Calculated properties

gas-phase reaction SiH3(NHiPr) → SiH3(NH2) + propene; ωB97M-V//PBE0-D3(BJ) (remark: not checked against measurements); reaction enthalpy at 298 K: 66.0 kJ/mol; Gibbs energy of reaction at 298 K and 1 bar: 16 kJ/mol; Gibbs energy of reaction at 500 K and 1 bar: -20 kJ/mol; Gibbs energy of reaction at 700 K and 1 bar: -55 kJ/mol
the gas-phase ligand exchange Ga(C2H5)3 + Si2H6 → GaH(C2H5)2 + CH3CH2SiH2SiH3; PBE0-D3(BJ)//ωB97X-D3(BJ) (remark: not checked against measurements); reaction enthalpy at 298 K: -13.0 kJ/mol
the gas-phase reaction N2H4 → 2 NH2; ωB97M(2)//PBE0-D3(BJ) (remark: not checked against measurements); reaction enthalpy at 298 K: 279.1 kJ/mol
the gas-phase reaction MoO2Br2 → MoO2Br + Br; rev-vdW-DF2//PBE0-D3(BJ) (remark: not checked against measurements); reaction enthalpy at 298 K: 369.6 kJ/mol
the gas-phase reaction ZrCl4 + H2O → ZrCl3(OH) + HCl; CCSD(T)//PBE0-D3(BJ) (remark: not checked against measurements); reaction enthalpy at 298 K: 12.2 kJ/mol
bimolecular gas-phase exchange SiBr4 + SiH3N(CH3)2 → SiBr3N(CH3)2 + SiH3Br; PBE0-D3(BJ)//ωB97X-D3(BJ) (remark: not checked against measurements); reaction enthalpy at 298 K: -34.8 kJ/mol
bimolecular gas-phase exchange B(CH3)3 + AlH3 → BH(CH3)2 + AlH2(CH3); ωB97M-V//ωB97X-D3(BJ) (remark: not checked against measurements); reaction enthalpy at 298 K: 7.9 kJ/mol; Gibbs energy of reaction at 100 °C and 1 bar: -4.6 kJ/mol; Gibbs energy of reaction at 200 °C and 1 bar: -8.2 kJ/mol; Gibbs energy of reaction at 300 °C and 1 bar: -11.9 kJ/mol; Gibbs energy of reaction at 400 °C and 1 bar: -15.6 kJ/mol
bimolecular gas-phase exchange CuCl + Zn(C2H5)2 → Cu(C2H5) + Zn(C2H5)Cl; PW6B95-D3(BJ)//ωB97X-D3(BJ) (remark: not checked against measurements); reaction enthalpy at 298 K: -24.8 kJ/mol
gas-phase reaction Ru(MeCp)2 → Ru(MeCp) + MeCp; optB88-vdW//PBE0-D3(BJ) (remark: not checked against measurements); reaction enthalpy at 298 K: 550.7 kJ/mol
gas-phase reaction Hf(MeCp)(OiPr)3 → Hf(MeCp)H(OiPr)2 + Me2CO; ωB97M(2)//PBE0-D3(BJ) (remark: not checked against measurements); reaction enthalpy at 298 K: 202.8 kJ/mol
gas-phase reaction SiEt(NMe2)3 → SiH(NMe2)3 + C2H4; PBE0-D3(BJ) (remark: not checked against measurements); reaction enthalpy at 298 K: 140.6 kJ/mol; reaction entropy at 298 K and 1 bar: 157 J/(mol K)
gas-phase reaction HfCp2Cl2 + SiH3NHSiH3 → Hf(N(SiH3)2)CpCl2 + CpH, second reactant: a molecular model of an imide bridge; surface modeled: silicon nitride; PBE0-D3(BJ)//ωB97X-D3(BJ) (remark: not checked against measurements); reaction enthalpy at 298 K: 51.2 kJ/mol
bimolecular gas-phase exchange Pt(CH2CHCH2)2 + Zn(C2H5)2 → Pt(CH2CHCH2)(C2H5) + Zn(CH2CHCH2)(C2H5); ωB97M-V//ωB97X-D3(BJ) (remark: not checked against measurements); reaction enthalpy at 298 K: 94.6 kJ/mol; Gibbs energy of reaction at 100 °C and 1 bar: 85.4 kJ/mol; Gibbs energy of reaction at 200 °C and 1 bar: 83.1 kJ/mol; Gibbs energy of reaction at 300 °C and 1 bar: 80.8 kJ/mol; Gibbs energy of reaction at 400 °C and 1 bar: 78.6 kJ/mol
gas-phase reaction Al(CH3CH(CH2)CH3)2(CH3O) → Al(CH3CH(CH2)CH3)(CH3CHCH2)(CH3O) + CH3; r²SCAN+rVV10//PBE0-D3(BJ) (remark: not checked against measurements); reaction enthalpy at 298 K: 292.3 kJ/mol
the gas-phase abstraction SiH3N(CH3)2 + CH3 → SiH2N(CH3)2 + CH4; PBE0-D3(BJ)//ωB97X-D3(BJ); reaction enthalpy at 298 K: -74.1 kJ/mol
the gas-phase protolysis Rh(CH2CHCH2)3 + (CH3)3CNH2 → Rh((CH3)3CNH)(CH2CHCH2)2 + CH3CHCH2; PBE0-D3(BJ)//ωB97X-D3(BJ) (remark: the same calculation in ωB97M-V missed its lab check on transition metals' reaction enthalpies); reaction enthalpy at 298 K: 81.7 kJ/mol
the gas-phase reaction Ni(CH2CHCH2)Cp → Ni(CH2CHCH2) + Cp; PBE0-D3(BJ) (remark: not checked against measurements); reaction enthalpy at 298 K: 366.5 kJ/mol; reaction entropy at 298 K and 1 bar: 206 J/(mol K)
the gas-phase reaction SiCl2(CH3)2 → SiClCH3 + CH3Cl; rev-vdW-DF2//PBE0-D3(BJ) (remark: not checked against measurements); reaction enthalpy at 298 K: 342.5 kJ/mol
the gas-phase reaction CF2CCHC(CF2)OH → CF2CCCCF2 + H2O; rev-vdW-DF2//PBE0-D3(BJ) (remark: not checked against measurements); reaction enthalpy at 298 K: 106.2 kJ/mol
gas-phase reaction ZnH(OMe) → ZnH2 + HCHO; PBE0-D3(BJ) (remark: not checked against measurements); reaction enthalpy at 298 K: 134.0 kJ/mol; reaction entropy at 298 K and 1 bar: 123 J/(mol K)
bimolecular gas-phase exchange NbF5 + SiH2I2 → NbF4I + SiH2FI; ωB97M-V//ωB97X-D3(BJ) (remark: not checked against measurements); reaction enthalpy at 298 K: -8.0 kJ/mol; Gibbs energy of reaction at 100 °C and 1 bar: -13.5 kJ/mol; Gibbs energy of reaction at 200 °C and 1 bar: -14.9 kJ/mol; Gibbs energy of reaction at 300 °C and 1 bar: -16.3 kJ/mol; Gibbs energy of reaction at 400 °C and 1 bar: -17.6 kJ/mol
bimolecular gas-phase exchange ScCl3 + AlI3 → ScCl2I + AlClI2; PW6B95-D3(BJ)//ωB97X-D3(BJ) (remark: not checked against measurements); reaction enthalpy at 298 K: 2.2 kJ/mol
gas-phase protolysis MoH2Cp2 + HCl → MoH2CpCl + CpH; ωB97M-V//ωB97X-D3(BJ) (remark: this method missed its lab check on transition metals' reaction enthalpies); reaction enthalpy at 298 K: 128.2 kJ/mol; Gibbs energy of reaction at 100 °C and 1 bar: 106.6 kJ/mol; Gibbs energy of reaction at 200 °C and 1 bar: 100.9 kJ/mol; Gibbs energy of reaction at 300 °C and 1 bar: 95.4 kJ/mol; Gibbs energy of reaction at 400 °C and 1 bar: 90.1 kJ/mol
gas-phase protolysis Rh(CH2CHCHCH2)Cp + N2H4 → Rh(CH2CHCHCH2)(NH2NH) + CpH; ωB97M-V//ωB97X-D3(BJ) (remark: this method missed its lab check on transition metals' reaction enthalpies); reaction enthalpy at 298 K: 142.7 kJ/mol; Gibbs energy of reaction at 100 °C and 1 bar: 137.3 kJ/mol; Gibbs energy of reaction at 200 °C and 1 bar: 135.7 kJ/mol; Gibbs energy of reaction at 300 °C and 1 bar: 134.0 kJ/mol; Gibbs energy of reaction at 400 °C and 1 bar: 132.2 kJ/mol
gas-phase reaction Ni(Me-amd)2 → NiH(Me-amd) + CH3NC(CH3)NCH2, Me-amd: N,N'-dimethylacetamidinate; optB88-vdW//PBE0-D3(BJ) (remark: not checked against measurements; a ground state's spin is unsure); reaction enthalpy at 298 K: 303.1 kJ/mol
gas-phase H2O activation by Co(CO)2(NO) through oxidative addition to yield CoH(OH)(CO)2(NO); PBE0-D3(BJ)//ωB97X-D3(BJ) (remark: the same calculation in ωB97M-V missed its lab check on transition metals' reaction enthalpies; spin-contaminated); reaction enthalpy at 298 K: 101.3 kJ/mol
bimolecular gas-phase exchange MoO2I2 + SiH2Cl2 → MoO2ClI + SiH2ClI; PW6B95-D3(BJ)//ωB97X-D3(BJ) (remark: not checked against measurements); reaction enthalpy at 298 K: 19.6 kJ/mol
the gas-phase reaction Si(CH3)3(OCH(CH2N(CH3)2)(CH3)) → CH3N(CH3)CH2CHCH2 + Si(CH3)3(OH); PBE0-D3(BJ) (remark: not checked against measurements); reaction enthalpy at 298 K: 72.8 kJ/mol; reaction entropy at 298 K and 1 bar: 199 J/(mol K)
gas-phase reaction Ir(EtCp)(cod) → Ir(EtCp) + cod, cod: 1,5-cyclooctadiene; ωB97M(2)//PBE0-D3(BJ) (remark: not checked against measurements); reaction enthalpy at 298 K: 534.0 kJ/mol
gas-phase reaction Nb(CH3)3Cl2 → Nb(CH3)2Cl2 + CH3; r²SCAN-D4//PBE0-D3(BJ) (remark: not checked against measurements); reaction enthalpy at 298 K: 188.3 kJ/mol
gas-phase reaction CH3C(CH3)NH → CH3C(CH3)N + H; ωB97M-V//PBE0-D3(BJ) (remark: not checked against measurements); reaction enthalpy at 298 K: 377.3 kJ/mol
gas-phase reaction CH2F2 → CHF + HF; PBE0-D3(BJ) (remark: not checked against measurements); reaction enthalpy at 298 K: 345.9 kJ/mol; reaction entropy at 298 K and 1 bar: 150 J/(mol K)